r2SCAN+rVV10 run on Si(111) with every top Si atom bearing a single Cl, etch step F2(g) → F (on its neighbour Si) + F (on the site's own Si), with the surface's Si-Si and Si-Si (the named bond) parted, and Si-Cl formed (the first reaction of F2 near the Si-Si back bond of (*Si)2SiCl2; once the site has reacted with 1 Cl2), 1.15 nm² cell (remark: an adsorbed atom starts beneath the surface; includes the strain of a crowded layer) finished: zero-point vibrational energy correction to the adsorption energy before reaction = 0.01 eV, zero-point vibrational energy correction to the reaction energy, separated reactants to product = 0.07 eV
r2SCAN+rVV10 run on fluorinated anatase TiO2 (001) with terminal F at 4.7 atoms per nm², etch step *TiF + HCl(g) → *TiF-Cl + H (on 1 O) (HCl splitting its H-Cl bond), 1.28 nm² cell finished: zero-point vibrational energy correction to the adsorption energy before reaction = 0.04 eV, zero-point vibrational energy correction to the reaction energy, separated reactants to product = 0.11 eV